Within r2SCAN, Sn4Au3Ba2As (space group P-4m2) is found to have a bulk modulus of 62 GPa.
Within r²SCAN+D4+SOC, In3Se4 (space group R-3m) is found to have a density of states within about 0.2 eV of the Fermi level of 0.154 states/eV per atom.
Mo3NbSe6Te2 (space group P3m1) (at 4 GPa) was studied in vdW-DF-cx, where its density of states within about 0.4 eV of the Fermi level equals 0.289 states/eV per atom.
Within PBEsol+DMFT, Ga3NiZr2 (space group R-3m) is found to have a calculated band gap of 0.00 eV.